First-principles data

crystal & space group & theory & result & experiment \\
\hline
Li2AgVSe4 & I-4, #82 & HSE06 & theoretical direct gap Eg^dir 1.84 eV; theoretical band gap including spin-orbit coupling 1.35 eV & - \\
SrPtBr6 & C2/c, #15 & r2SCAN+rVV10 & theoretical direct gap Eg^dir 1.65 eV; theoretical band gap including spin-orbit coupling 1.57 eV & - \\
LiIn5Cl6 & C2/m, #12 & HSE06 & theoretical direct gap Eg^dir 1.34 eV; theoretical band gap including spin-orbit coupling 1.06 eV & - \\
Fr2MnCl6 & Fm-3m, #225 & HSE06 & theoretical direct gap Eg^dir 2.28 eV; theoretical band gap including spin-orbit coupling 2.23 eV & - \\
CuGa2AsSe2 & Cmc21, #36 & HSE06 & theoretical direct gap Eg^dir 0.90 eV; theoretical band gap including spin-orbit coupling 0.86 eV & - \\
α-Bi2Ti4O11 & - & HSE06 & theoretical direct gap Eg^dir 3.95 eV; theoretical band gap including spin-orbit coupling 3.59 eV; theoretical direct band gap with SOC 3.94 eV & optical gap = 3.24 eV (monoclinic, powder, UV-Vis diffuse reflectance) \\
KReF5 & C2/c, #15 & HSE06 & theoretical direct gap Eg^dir 3.28 eV & - \\
Bi2CdGeO6 & Pbcn, #60 & HSE06 & theoretical direct gap Eg^dir 3.16 eV; theoretical band gap including spin-orbit coupling 2.97 eV; theoretical direct band gap with SOC 2.97 eV & - \\